Ge dangling bond back-bonded to three Ge atoms near the GeO₂/Ge(001) interface, 1.4 Å into the Ge from interface 2 by TASK (remark: one site in one model; one charge is only metastable; the same calculation in HSE06 failed its lab check on Si and SiC) => thermodynamic charge-state transition energy (+1/0) from the top of the germanium valence band -0.68 eV
an O vacancy near the interface of Al2O3 on Ge(001), 3.5 Å into the amorphous Al2O3 from interface 1, the upper (001) face of Ge against Al2O3, at a site bonded to 3 Al by HISS (remark: one site in one model; one charge is only metastable; includes a wider rearrangement of the stack; not converged with the cell's size; a lower structure may be missing; the same calculation in HSE06 missed its lab check) => thermodynamic charge-state transition energy (+2/+1) from the top of the germanium valence band 2.89 eV, thermodynamic charge-state transition energy (+2/0) from the top of the germanium valence band 1.90 eV
Si dangling bond (backed by two O and one Ge) near the interface of SiO2 on Ge(001), 1.1 Å into the amorphous SiO2 from interface 2 by hybrid DFT (HSE06) (remark: one site in one model; one charge is only metastable; this method missed its lab check) => thermodynamic charge-state transition energy (+1/-1) from the top of the germanium valence band 1.07 eV
a Ge dangling bond (backed by three Ge) near the interface of HfO2 on Ge(001), 0.4 Å into the Ge from interface 1, the upper (001) face of Ge against HfO2 by DFT (r2SCAN) (remark: one site in one model; one charge is only metastable; the same calculation in HSE06 failed its lab check on Si and SiC) => thermodynamic charge-state transition energy (0/-1) from the top of the germanium valence band -0.08 eV